Q: What does DD-RSH-CAM give for Er on Cd's site in wurtzite CdS [P63mc]?
A: The shortest Er–S separation, defect charge +1 is 2.59 angstrom and the displacement of Er from the lattice site in charge state +1 is 0.06 angstrom.